First-principles data

formula; case; method; remark; result
clean (101) facet of anatase-phase TiO₂; ordered monolayer of the amine C10H6F17N (R-NH2 → RNH2*, R = 1H,1H,2H,2H-perfluorodecyl), surface density 3.45 molecules per nm², 2 in each cell; BEEF-vdW on rev-vdW-DF2 geometries; not checked against measurements; grafting energy per molecule from the vapour onto the ungrafted surface (favourable when negative) -1.83 eV
O at the Σ3(111)[1-10] coherent twin boundary in fcc Cu; interstitially segregated, 1.51 solute atoms per square nanometre; LAK + Landauer transport; "the same calculation in r2SCAN missed its lab check on pure metals' clean boundaries; may not be converged"; "impurity-induced excess boundary resistance (resistance × area) 0.177 fΩ m²; RA product 0.204 fΩ m²; mean reflection coefficient for electrons 18.5 %; Landauer conductance per unit area 0.9084 ×10¹⁵ S/m²"
antipolar o-HfO₂ (001) film (Pbca, freestanding, 6 cation layers thick); +1.5% biaxially strained bare slab, indexed to a 10.0 × 5.2 × 5.0 Å cell; r²SCAN+rVV10; not checked against measurements; "ECN of cation layer 1 from each surface, averaged over the two sides 4.9; ECN of cation layer 2 from each surface, averaged over the two sides 6.7; ECN of cation layer 3 from each surface, averaged over the two sides 6.9"
the aqueous cleavage of the Si-Si bond of Si(SiH3)2(OH)-SiH3 (a cluster model of silicon) by water; 4 further explicit waters, in pure water, an alternative to the lowest path found, associative path; ωB97M-V/SMD//B3LYP-D4; this method missed its lab check; Gibbs free energy of activation ΔG‡ at 25 °C for the greatest climb from the reactants or any previously reached minimum 104.4 kJ mol⁻¹